| Compound | Symmetry | Case | Functional | Result |
|---|---|---|---|---|
| h-boron nitride | - | Si_N center | the study of a defect (r²SCAN+rVV10, along one configuration coordinate) | width of the defect's emission band at half its height, at 300 K 0.57 eV; defect's Huang-Rhys factor 5.6 |
| cubic AlCu(221) surface | Pm-3m | - | r2SCAN meta-GGA | surface energy 1.0 J/m2 |
| tetragonal NiUAs2 | P4/nmm | - | r2SCAN meta-GGA | volume 18 Å³/atom |
| tetragonal Cd2OTe | I-42d | - | r2SCAN meta-GGA | density 6.43 g/cm³; energy above competing phases 125 meV/atom; cohesive energy 2.60 eV/atom |